Computed values

amorphous In-Ga-Zn oxide (In:Ga:Zn = 2:1:1), O atom (bonded to 3 In and 1 Ga at 1.96 to 2.35 Å), defect-free, quenched sample 1
functional: HSE06 on r²SCAN geometries
remark: such values missed their lab check; a learned potential made the glass
¹⁷O quadrupole coupling constant (C_Q): 3.74 MHz